Simulation summary

V_O with 2 N substituted for 2 adjacent O near the amorphous SiO₂/amorphous InGaZnO₄ interface (model 2), 6.6 Å from interface 1 on the amorphous InGaZnO₄ side | TASK (remark: one site in one model; shallow levels aren't counted; the defect moves or rebonds away from this site; includes a wider rearrangement of the stack) | preferred charge state for a Fermi level at the valence band top of amorphous InGaZnO₄ 4 e | q at EF = E_CBM of amorphous InGaZnO₄ 0.00 e